| Formula | Symmetry | Method | Result |
|---|---|---|---|
| SrLaCrO4 | I4mm | r²SCAN+U | occupation n_2p per O atom 5.0; occupied O 2p band centre relative to the VBM -2.99 eV |
| NiPd3Te2 | Ibam | r2SCAN | occupation n_3d per Ni atom 8.9; centre of gravity of the occupied Ni 3d states with respect to the Fermi energy -1.71 eV; occupation n_4d per Pd atom 9.3; centre of gravity of the occupied Pd 4d states with respect to the Fermi energy -2.80 eV; occupation n_5s per Te atom 1.8; centre of gravity of the occupied Te 5s states with respect to the Fermi energy -12.37 eV |